Calculated properties

Formula; Space group; Method; Remark; Result
MnCu4; I4/m; r2SCAN meta-GGA; -; volume 12.0 Å³ per atom
tetragonal MnCaSi; P4/nmm, #129; r2SCAN meta-GGA; -; energy of the cheapest swap of two unlike atoms 3.01 eV
orthorhombic PtNa2Se2(001) surface; Cmc2_1, #36; r2SCAN+rVV10; -; surface energy 0.32 J/m²
rhombohedral Cr2PbTl2O8(0001) surface; R-3m, #166; band alignment (HSE06, as a correction to r2SCAN+rVV10); the crystal distorts in a learned potential; "limiting barrier from GaAs by HSE06 0.50 eV; barrier for holes from GaAs by HSE06 at the most stable face 0.99 eV; barrier for electrons from GaAs by HSE06 at the most stable face 0.50 eV"